Task: estimate the HISS result for tetragonal Ti2NiPtGe2 (space group P-4m2).
Answer: G_VRH 86.22 GPa, Young's modulus (Voigt–Reuss–Hill average) 222.7 GPa, E_mix (ref. TiPtGe and TiNiGe, both F-43m) 25.43 meV atom⁻¹, Poisson's ratio (Voigt–Reuss–Hill average) 0.291, longitudinal acoustic velocity (polycrystalline average) 5.825 km s⁻¹ and transverse acoustic velocity vT in polycrystalline form 3.160 km s⁻¹